DFT results

Q: What does LAK on r²SCAN geometries give for an O atom (bonded to 3 In; 2.26 Å from the defect) at an O vacancy holding two H (charge +2; as one H on metal and a hydroxyl; the missing O was bonded to 4 In; nearest metals In at 2.1 Å, In at 2.2 Å, In at 2.3 Å, In at 2.3 Å and In at 3.4 Å) in amorphous In-Ga-Zn-O (In:Ga:Zn = 10:1:1) (remark: such values missed their lab check; a learned potential made the glass)?
A: The quadrupole coupling C_Q of ¹⁷O is 2.48 MHz.

Q: What does LAK on r²SCAN geometries give for an O atom (bonded to 2 In and 2 Zn; 3.88 Å from the defect) at interstitial H (charge -1; as a hydroxyl; nearest metals Zn at 2.4 Å, Zn at 2.4 Å, In at 2.7 Å, In at 2.7 Å and Ga at 2.7 Å) in amorphous In-Ga-Zn-O (In:Ga:Zn = 5:1:3) (remark: such values missed their lab check; a learned potential made the glass; it may ionize in a larger cell; metals trap two of the electrons, and in HSE06 such forms are almost never as stable as charge +1)?
A: The quadrupole coupling C_Q of ¹⁷O is -2.13 MHz.

Task: estimate the HSE06 on r²SCAN geometries result for an O atom (bonded to 1 In and 3 Zn; 3.23 Å from the defect) at an O vacancy holding one H (charge -1; as H on metal; the missing O was bonded to 2 In and 2 Zn; nearest metals In at 1.3 Å, In at 1.7 Å, In at 2.8 Å, Zn at 3.8 Å and Ga at 3.8 Å) in amorphous In-Ga-Zn oxide (In:Ga:Zn = 3:1:2) (remark: such values missed their lab check; a learned potential made the glass; metals trap two of the electrons, and in HSE06 such forms are almost never as stable as charge +1).
Answer: quadrupole coupling C_Q of ¹⁷O -2.70 MHz

Task: estimate the LAK on r²SCAN geometries result for an O atom (bonded to 3 Ga; to 4 Ga without the defect; 2.19 Å from the defect) at an O vacancy (charge +2; the missing O was bonded to 3 Ga; nearest metals Ga at 2.1 Å, Ga at 2.4 Å, Ga at 3.0 Å, Ga at 3.2 Å and Ga at 3.5 Å) in amorphous Ga2O3 (remark: such values missed their lab check; a learned potential made the glass; the structure isn't a minimum in HSE06; includes a lasting rearrangement of the glass).
Answer: quadrupole coupling C_Q of ¹⁷O 6.61 MHz